When MgRhF5 (space group C2/c) is calculated with DFT-HSE06, the optical dielectric constant is 2.44, the optical refractive index is 1.56, the birefringence magnitude is 0.149, the below-bandgap Fresnel reflectance is 0.048 and the αel is 6.95 Å³ per formula unit.
When Ca₂CuScO₃Se (space group P4/nmm) is calculated with DFT-HSE06, the optical dielectric constant is 4.84, the optical refractive index is 2.20, the birefringence magnitude is 0.096, the below-bandgap Fresnel reflectance is 0.141 and the αel is 16.1 Å³ per formula unit.
We ran r²SCAN+U and HSE06 on SrLaVO4 (space group I4mm) and found that its optical dielectric constant is 4.46, its ionic dielectric constant ε_ion is 20.8, its optical refractive index is 2.11, its birefringence magnitude is 0.025, its below-bandgap Fresnel reflectance is 0.128 and its αel is 12.1 Å³ per formula unit.
We ran DFT-r2SCAN on bixbyite-type Tm₂S₃ and found that its optical dielectric constant is 5.46, its ionic dielectric constant ε_ion is 6.79, its optical refractive index is 2.34, its birefringence magnitude is 0.000, its below-bandgap Fresnel reflectance is 0.160 and its αel is 17.4 Å³ per formula unit.
Experimentally, CdFe2O4 (Fd-3m) has a refractive index of 2.39 (at 589 nm). We ran r²SCAN+U and HSE06 on CdFe₂O₄ spinel ferrite and found that its optical dielectric constant is 4.90, its ionic dielectric constant ε_ion is 11.4, its optical refractive index is 2.21, its birefringence magnitude is 0.000, its below-bandgap Fresnel reflectance is 0.143 and its αel is 11.2 Å³ per formula unit.
We ran DFT-HSE06 on LuBiO₄ (space group P2₁/c) and found that its optical dielectric constant is 4.97, its optical refractive index is 2.23, its birefringence magnitude is 0.096, its below-bandgap Fresnel reflectance is 0.145 and its αel is 10.7 Å³ per formula unit.
Experiment gives CrF3 (R-3c) a refractive index of 1.582 (at 589 nm, greatest principal value). We ran r²SCAN+U and HSE06 on CrF₃ (space group P4/mbm) and found that its optical dielectric constant is 2.40, its ionic dielectric constant ε_ion is 2.80, its optical refractive index is 1.55, its birefringence magnitude is 0.002, its below-bandgap Fresnel reflectance is 0.046 and its αel is 3.98 Å³ per formula unit.
When GdWO₄Cl (space group C2/m) is calculated with r²SCAN and HSE06, the optical dielectric constant is 3.26, the ionic dielectric constant ε_ion is 5.34, the optical refractive index is 1.81, the birefringence magnitude is 0.098, the below-bandgap Fresnel reflectance is 0.082 and the αel is 12.9 Å³ per formula unit.
When La₂ScAlS₆ (space group P2₁/c) is calculated with DFT-HSE06, the optical dielectric constant is 6.63, the optical refractive index is 2.57, the birefringence magnitude is 0.037, the below-bandgap Fresnel reflectance is 0.194 and the αel is 33.9 Å³ per formula unit.
When monoclinic Y₂MoO₆ is calculated with DFT-HSE06, the optical dielectric constant is 4.10, the optical refractive index is 2.02, the birefringence magnitude is 0.070, the below-bandgap Fresnel reflectance is 0.115 and the αel is 13.9 Å³ per formula unit.
We ran r²SCAN+U and HSE06 on Sr4LaMn5O13 (space group Pm) and found that its optical dielectric constant is 4.97, its ionic dielectric constant ε_ion is 14.3, its optical refractive index is 2.23, its birefringence magnitude is 0.021, its below-bandgap Fresnel reflectance is 0.145 and its αel is 39.2 Å³ per formula unit.
We ran DFT-HSE06 on ZnWN₂ (space group P6₃mc) and found that its optical dielectric constant is 11.0, its optical refractive index is 3.31, its birefringence magnitude is 0.542, its below-bandgap Fresnel reflectance is 0.287 and its αel is 7.74 Å³ per formula unit.